DFT results

Q: What does rev-vdW-DF2 give for the reaction SiClN(CH3)2* → N(CH3)2* + SiCl* on Si/Ti-terminated Ti5Si3(0001) (remark: the program warned about an electronic state)?
A: The N-Si separation at the saddle point for the dissociating bond is 3.46 angstrom, the absolute value of the transition-state imaginary frequency, frozen slab is 118 cm-1, the Q_ads^TS (Bader, net) is -1.26 e and the ZPVE correction to the forward barrier height is -0.06 eV.